First-principles data

| Formula | Symmetry | System | Method | Adsorption energy of F by HSE06 [eV] |
|---|---|---|---|---|
| HfZrO4 | Pmma | (011) surface | the study of adsorption in HSE06 (starting from r²SCAN's structures) | 1.95 |
| SrCdHf₂O₆ | R3̄, no. 148 | (0001) surface | the study of adsorption in HSE06 (starting from r²SCAN's structures) | 2.37 |